Compound, Space group, System, Theory, Remark, Electron work function [eV], experiment
CaMg3Sr2, -, "thin (110)-oriented layer, ≈9-Å-thick layer with the outermost Ca substituted by Na, indices in the ordered crystal's lattice basis", HSE, -, 2.77, -
monoclinic lithium monophosphide(010), P2_1/c, d_slab = 7.4 Å, r²SCAN, -, 4.37, -
ordered ZrSe1.5Te0.5, -, "point defect V(Se)[0] (site 3 of 3) in a sheet, 24 atoms/cell", DFT-LDA, doubtful, 5.02, -
LaIrAuAl5, Imm2, "(010) surface, 11.0 Å film", BLYP, -, 3.27, -
Ti4PtZn, -, "(101) film, about 9 Å thick, with Nb for the outermost Ti", HSE03, -, 3.58, -
rhombohedral C3Cr2Ti2(10-11), R-3m, d_slab = 10.1 Å, GGA-PBEsol, -, 4.47, -
monoclinic Au5Hf(100), C2/m, d_slab = 13.2 Å, r2SCAN+SOC, -, 5.00, -
VTaCSe2, -, sheet, DFT-LDA, doubtful, 5.09, -
Ta5W2, R-3m, "(0001) surface, 19.5 Å film", BEEF-vdW, -, 3.96, -
monoclinic ordered NiSe1.5S0.5, C2/m, "freestanding sheet, thickness of 2 layers", r2SCAN+D3(BJ), -, 5.20, -
rhombohedral MgPd4Sn2(0001), R-3m, d_slab = 14.5 Å, r2SCAN+SOC, -, 4.31, -
Pd4In3Al, P4/mmm, "(110) surface, 8.9 Å film", r²SCAN, -, 4.57, -
rhombohedral Au2CTi2(10-11), R-3m, d_slab = 7.9 Å, HISS, -, 3.75, -
tetragonal triuranium silicide(101), I4/mcm, d_slab = 9.7 Å, HSE, -, 3.47, -
Co2Pt, -, "thin (110)-oriented layer, slab thickness ca. 7 Å, Miller indices {100} referred to the underlying cubic lattice", AM05, -, 4.73, -
ScTiCo2, Fm-3m, "(110) surface, 4.3 Å film", DFT-LDA, -, 3.32, -
hcp nickel(10-11), P6_3/mmc, d_slab = 9.4 Å, TASK, -, 4.50, "Ni (Fm-3m): work function = 5.03 eV (polycrystal, thermionic)"
monoclinic Au6La(100), C2/c, d_slab = 7.7 Å, r2SCAN+SOC, -, 4.68, -
monoclinic Ni7Si3(100), C2/m, d_slab = 6.0 Å, GGA-PBEsol, -, 4.82, -
cubic Al2OSc6(111), Fm-3m, d_slab = 10.1 Å, GGA-PBEsol, -, 3.88, -
hexagonal AlMg3Y3Zn2(10-10), P-62m, d_slab = 6.6 Å, DFT-LDA, -, 3.36, -
rhombohedral Hf2N3NbZr(11-20), R3m, d_slab = 4.8 Å, r²SCAN, -, 3.35, -
Ca4In2O, I41/amd, "(001) surface, 6.8 Å film", vdW-DF-cx, -, 2.57, -
monoclinic CoGa3Hf3(001), C2/m, d_slab = 12.4 Å, BEEF-vdW, -, 4.26, -